Simulation summary

HSEsol run on Mo3Ru [Pm-3n], neutral Ru vacancy, 32-atom cell finished: density of electronic states g(E) within roughly 0.4 eV on either side of the Fermi level = 0.835 states/eV per atom
r2SCAN meta-GGA run on monoclinic Ni₂Co₂Ti₃ZrGe₄ [#6] finished: mean nearest-neighbour (NN) distance of zirconium for a coordination number of 16 = 2.976 Å, mean nearest-neighbour (NN) distance of titanium for a coordination number of 16 = 2.948 Å
SG4 run on Y8SbAs3Te4 [R-3m], neutral Y interstitial, 32-atom cell, from the pure elements (remark: doubtful: it includes the strain energy of another functional's geometry) finished: ΔE_f = 3.77 eV
RS-DDH run on tetragonal Sr₂Ca₂SbBiO [#107] finished: calculated maximum gap around the Fermi energy = 1.448 eV, calculated energy separation between the highest filled and lowest empty states = 1.448 eV
DFT (PBEsol) run on tetragonal PtRu(1 1 0) [#123], 9.5 Å thick finished: electron work function = 5.36 eV
WC run on tetragonal Ti₅HfC₃N₃ [#99], neutral V(Hf), relative to the pure elements, supercell of 48 atoms (remark: doubtful: it includes the strain energy of another functional's geometry) finished: ΔE_f = 6.67 eV
HSE06 hybrid DFT run on triclinic W₂Si₁₀C₁₁N [#1] finished: density of electronic states g(E) within roughly 0.4 eV on either side of the Fermi level = 0.320 states/eV per atom
HSE06 hybrid DFT run on PdV, thin film exposing the (001) face, t ≈ 12 Å, outermost Pd atoms replaced with Ni finished: calculated band gap = 0.00 eV
DFT (PBEsol) run on chalcopyrite Ga₂AsSb(1 1 0), 6.3 Å thick finished: electron work function = 4.83 eV
DFT (PBEsol) run on orthorhombic Zn₂MgS₂Se [#44] finished: E_f = -0.94 eV per atom
PBE0 run on monoclinic SnGe₄O₉ [#5], neutral Geᵢ, 28-atom simulation cell (remark: doubtful) finished: calculated maximum gap around the Fermi energy = 2.080 eV
HSEsol run on tetragonal YLa₄Mg₃ [#123] finished: calculated band gap = 0.00 eV
DFT (PBEsol) run on trigonal RhLiRb₂H₆(112̄0) [#164], 8.9 Å thick finished: valence band maximum below the vacuum level = 4.38 eV
HSE06@PBE run on orthorhombic Mg₂SSe(1 0 0) [#59], 3.8 Å thick finished: E_vac − E_CBM = 3.15 eV
HSE06 hybrid DFT run on orthorhombic Na₄RbCsAs₂ [#25] finished: a-axis lattice constant = 5.092 Å, lattice parameter b = 6.999 Å, c-axis length = 7.410 Å, crystal density = 2.893 g cm⁻³, ⟨d_NN⟩ = 3.190 Å, mean nearest-neighbour (NN) distance of arsenic for a coordination number of 6 = 3.022 Å
GAM run on hexagonal Rh₂Cr(101̄0) [#194], 9.2 Å thick (remark: doubtful) finished: net magnetization = 0.09 μB per atom
r2SCAN meta-GGA run on cubic ZnFe₄W [#216], neutral V(Zn), relative to the pure elements, supercell of 24 atoms finished: ΔE_f = 2.65 eV
HSE06 hybrid DFT run on Al₃IrLa, thin film exposing the (100) face, ≈9-Å-thick layer (remark: doubtful) finished: density of electronic states g(E) within roughly 0.2 eV on either side of the Fermi level = 0.489 states/eV per atom
HSE06 hybrid DFT run on rhombohedral AuV₆(101̄0) [#148], 12.9 Å thick (remark: doubtful: it includes the strain energy of another functional's geometry) finished: surface energy γ = 2.49 J m-2
DFT (PBEsol) run on tetragonal Ni₅Pd₄ [#139] finished: a-axis lattice constant = 7.754 Å, c-axis length = 3.704 Å
r2SCAN+rVV10 run on cubic CuNi₂Sb [#225] finished: density of electronic states g(E) within roughly 0.2 eV on either side of the Fermi level = 0.463 states/eV per atom, average band velocity magnitude at E_F = 6.812 10⁵ m/s
DFT-LDA run on Pb6SnSe4Te3 [Cm] finished: calculated energy separation between the highest filled and lowest empty states = 0.176 eV
rVV10 run on monoclinic indium monotelluride (InTe) [#12], neutral Te(In) (site 3 of 3), In-rich limit, 36-atom supercell (remark: doubtful) finished: ΔE_f = 1.98 eV
BLYP run on orthorhombic SnPd₂ [#62] (remark: doubtful: it includes the strain energy of another functional's geometry) finished: E_f = -0.28 eV per atom
HSEsol run on orthorhombic GaInSb₂(1 1 0) [#31], 8.7 Å thick finished: E_vac − E_CBM = 4.07 eV
HSE06 hybrid DFT run on W₂SeTe₃, Cl(Te) (site 1 of 3) in a sheet, sublattice concentration 1/18 (remark: doubtful: it includes the strain energy of another functional's geometry) finished: substitution energy = 0.74 eV
DFT (PBEsol) run on cubic Cu₂YMg [#225], Sc(Y), sublattice concentration 1/8 finished: substitution energy = -0.03 eV
HSE06 hybrid DFT run on orthorhombic KRbC₂(0 1 0) [#62], 8.6 Å thick finished: ⟨d_NN⟩ = 2.091 Å, z_max − z_min of the slab's atomic positions = 5.967 Å, shortest interatomic distance = 1.256 Å
r2SCAN meta-GGA run on trigonal Sn₂CuAu [#156], In(Sn) (site 4 of 8), sublattice concentration 1/24 finished: substitution energy = -0.27 eV
r2SCAN+rVV10 run on TiMo3S7Te [P3m1], neutral O interstitial, 36-atom cell finished: total spin moment m_s of the cell = 0.000 μB, largest on-site spin moment = 0.000 μB
r2SCAN+SOC run on rhombohedral Cu₇Au₆ [#166] (remark: doubtful: it includes the strain energy of another functional's geometry) finished: E_f = 0.00 eV per atom
HSE06 hybrid DFT run on tetragonal GaPdRuZr [#119] finished: density of electronic states g(E) within roughly 0.2 eV on either side of the Fermi level = 0.231 states/eV per atom, average band velocity magnitude at E_F = 7.975 10⁵ m/s